Computed values

* Aurivillius-phase strontium bismuth tantalum oxide (Cmc2_1), Ba_Sr center: DFT-r2SCAN QTAIM charge of the Ba atom with the defect in the 0 charge state 1.56 e